Compound & Space group & Case & Functional & Remark & Result \\
\hline
AsBaO$_6$Rh & P312 & - & SevenNet-0+D3(BJ) (machine-learned potential) & - & formation energy -1.52 eV/atom \\
Au$_5$La & P4/mmm & - & DFT-PBEsol & - & resistivity times mean free path, ρλ (in the basal plane) 16.54 10⁻¹⁶ Ω m²; resistivity times mean free path, ρλ (along c) 14.48 10⁻¹⁶ Ω m²; Poisson's ratio (Hill average) 0.399 \\
Br$_3$I$_2$Tl$_5$ & C2/m & - & WC & doubtful: it includes the strain energy of another functional's geometry & formation energy -0.78 eV/atom \\
AuBaIrNi & R3m & keeping the BaIrNiCu lattice & DFT-r2SCAN & - & resistivity times mean free path, ρλ (in the basal plane) 17.36 10⁻¹⁶ Ω m²; resistivity times mean free path, ρλ (along c) 68.50 10⁻¹⁶ Ω m² \\